Within PBEsol, InSe: monolayer InSe with 3 S added and 1 Se removed, structure aab9be is found to have a total energy change from the initial state of 0.30 eV.